Simulation summary

According to r2SCAN meta-GGA, Sr2Mg3GaSn4 (P-4m2) (remark: doubtful) has an electronic density of states near the Fermi level (within about 0.2 eV) of 0.204 states/eV per atom. According to DFT (PBEsol), BeCu₂PbSe₄ (I4̄2m) has an electronic density of states near the Fermi level (within about 0.2 eV) of 0.383 states/eV per atom.